crystal	space group	case	functional	result
Sc4HfN5	I4/mmm	(110) surface	the study of adsorption in HSE06 (starting from r2SCAN's structures)	adsorption energy of O by HSE06 -0.27 eV
Ti3Ge2N6	R-3m	-	DFT-r2SCAN	density 5.25 g/cm³; energy above competing phases 43 meV/atom; cohesive energy 5.71 eV/atom; states at Fermi level 0.25 per eV per atom
ScVN	P4/nmm	-	DFT-r2SCAN	shear modulus 121 GPa; Young's modulus 298 GPa
InBa2SbTe2	Pnma	-	DFT-HSE06	net magnetic moment 0.00 μB per atom